First-principles data

clean α-Al₂O₃(0001) slab, C atom (in C5H7O2; bonded to 3 H and C; one of 2 alike) of reacted acetylacetone (enol) (split into C5H7O2 (on Al) and H (on O)), areal coverage of 0.73 per square nanometer | PBEsol ΔSCF on r2SCAN+rVV10 geometries (remark: not checked against measurements; other products may be lower) | C 1s BE shift relative to the free Hacac molecule (C bonded to 3 H and C), 2-atom average -0.72 eV
monoclinic HfO₂, Sn–Ta defect pair (Sn_Hf–Ta_Hf), N↑ − N↓ equivalent to 1 μB at q = 0 and 0 μB at q = -1 | r2SCAN (remark: one charge is never the lowest (negative U); from an extrapolated curve; such barriers missed their lab check, and real ones can be far lower) | electron capture barrier Eb (classical, CCD, initial charge state q = 0) 0.00 eV
InN(0001) surface with spectator H adatoms away from the reaction site, reaction H2O(g) + Cl* → OH* + HCl(g) (exchange with a surface group; the molecule's H atom bonds to the surface group's Cl atom, and the rest of the molecule stays on the surface) at a surface In atom, H coverage of 3/4 monolayer, adjacent In-H group, surface supercell of 1.30 nm² | rev-vdW-DF2//r2SCAN+rVV10 (remark: not checked against measurements) | adsorption energy before reaction (negative if bound) -1.20 eV | reaction energy ΔE, separated reactants → separated products 0.67 eV
α-GaN, interstitial Zn (Znᵢ), net charge +2 e | r2SCAN + T-matrix (remark: not checked against measurements; the defect's scattering is probably a little low; a charged defect's resonance can depend on the cell's size) | lowest resonance frequency of phonon scattering from scattering phase shifts, sharp and broad resonances alike 3.1 THz
isolated Mg atom on Cl–Si(111) with one Cl bonded to every outermost Si atom | HSE06//r2SCAN+rVV10 (remark: the same calculation in r2SCAN+rVV10 missed its lab check on barriers; the adatom is metastable, as it's lower once it enters or rearranges the surface; the program warned about an electronic state) | lowest-barrier direction's hop activation energy 0.351 eV
ZnMgSe₂ (P4̄m2), Au replacing Mg (Au_Mg), ordered alloy | HSE06 (remark: a lower state may be missing) | emission linewidth at 300 K for electron capture by the 0 charge state 0.29 eV
ferroelectric Pca2_1 HfO₂(001) film sandwiched between Mo(110) electrodes under short-circuit conditions, 8 cation planes thick, bcc Mo strained to fit the film, abrupt single-domain model, polarization counted from cubic fluorite, with 1/2 O added and 1/2 H added for each outermost cation at its top interface, polarized toward the top interface | PBEsol on r2SCAN+rVV10 geometries (remark: not checked against measurements) | normal component of the electric field within the film (negative if directed against the polarisation) -0.5 MV/cm
amorphous multicomponent oxide with In, Ga and Zn cations in a mole ratio of 3:2:1, Ga atom (bonded to 4 O; to 5 O without the defect; 2.90 Å from the defect) at interstitial H (charge +1; as a hydroxyl; nearest metals Ga at 2.5 Å, In at 2.6 Å, In at 2.7 Å, In at 2.8 Å and In at 2.8 Å) | r2SCAN (remark: such values missed their lab check; a learned potential made the glass) | C_Q(⁷¹Ga) -26.8 MHz | asymmetry parameter of the nuclear quadrupole interaction 0.50